Calculated properties

compound & space group & theory & ΔH$_f$ [eV per atom] \\
\hline
tetragonal Tl$_2$PbOF$_2$ & P4/nmm & r²SCAN+rVV10 & -1.67 \\